Calculated properties

* CrNbRuV (P4mm): r2SCAN meta-GGA CIE L* 82, color coordinate a* 0.00, b* value 2, chroma in the CIE L*a*b* colour space 2
* hafnia (Pbca): r2SCAN meta-GGA single-crystal elastic constant C11 412 GPa, single-crystal elastic constant C12 195 GPa, single-crystal elastic constant C13 172 GPa, single-crystal elastic constant C22 320 GPa, single-crystal elastic constant C23 102 GPa, single-crystal elastic constant C33 394 GPa
* AuLa2Rh (R-3m): r2SCAN meta-GGA ρλ along the worst axis 25.0 ×10⁻¹⁶ Ω m²
* AuCoSc4 (C2/c): r2SCAN meta-GGA (remark: metallic, and in good metals electrons carry most of the heat) B/G ratio 3.46, speed of sound (longitudinal) 4.26 km/s, shear sound velocity 1.95 km/s, vm 2.19 km/s, Debye temperature TD 239 K, κL,min 0.61 W/(m K)
* NaVCl2F4 (C2/m): r2SCAN meta-GGA conduction-band effective mass 4° off the bc-plane normal 2.9 m0, conduction-band effective mass along b 12 m0, me* at 4° from c 13 m0
* Ca3O6Tc (R-3): HSE06 hybrid DFT theoretical electronic band gap 1.44 eV
* H14N4O6RuS2 (P21/c): r2SCAN+rVV10 ΔE_hull 64 meV atom⁻¹, atomization energy per atom 3.80 eV atom⁻¹, mass density 2.50 g cm⁻³
* NaAc2WO6 (R-3): r2SCAN+U cell volume per atom 14.1 A^3/atom
* FePd5Te (P4/mmm): r2SCAN meta-GGA density of states at the Fermi level with spin-orbit coupling 0.55 per eV per atom
* Pd4GaBi (Pmna): HSE06 hybrid DFT theoretical electronic band gap 0.00 eV
* AsBaO6Pd (P312): r2SCAN meta-GGA σ_abs/V for a small spherical nanoparticle in water at λ = 400–700 nm 4.7 μm²/μm³, σ_abs/V for a small spherical nanoparticle in water at λ = 700–1350 nm 6.8 μm²/μm³
* Au2Sn3Sr3 (Cmcm): r2SCAN meta-GGA σ_abs/V for a small spherical nanoparticle in water at λ = 400–700 nm 16 μm²/μm³, σ_abs/V for a small spherical nanoparticle in water at λ = 700–1350 nm 6.3 μm²/μm³